Calculated properties

the aqueous reaction Si(OH)3(N(CH3)2) + HF → CH3(NHCH3) + SiF(OH)3 (undissociated molecules at 1 mol/L in pure water, no explicit solvent) was studied in LC-ωPBE-D3(BJ)/SMD//B3LYP-D4 (remark: checked against only a few measurements; the continuum hydrates HF too weakly), where its Gibbs energy of reaction at 25 °C equals -91.7 kJ/mol. Within ωB97M-V/SMD//B3LYP-D4, the aqueous reaction H2SO4 + Al(OH)2(OAl(OH)2(H2O))(H2O) → S(O)2(OH)(OAl(OH)2(H2O)) + Al(OH)3(H2O) (un-ionized molecules at 1 M in pure water, without explicit solvation) (remark: checked against only a few measurements) is found to have a Gibbs energy of reaction at 25 °C of -18.9 kJ/mol and an electronic energy of reaction of -14.0 kJ/mol. Within PBE0-D3(BJ)/SMD//B3LYP-D4, the reaction H2O2 + SiH2(SiH3)2 → H2O + SiH2(SiH3)(OSiH3) in aqueous solution (un-ionized molecules at 1 M in pure water, without explicit solvation) (remark: checked against only a few measurements) is found to have a Gibbs energy of reaction at 25 °C of -463.2 kJ/mol. the reaction H2O + Ge(GeH3)4 → GeH4 + Ge(OH)(GeH3)3 in aqueous solution (un-ionized molecules at 1 M in pure water, without explicit solvation) was studied in LC-ωPBE-D3(BJ)/SMD//B3LYP-D4 (remark: checked against only a few measurements), where its Gibbs energy of reaction at 25 °C equals 29.0 kJ/mol.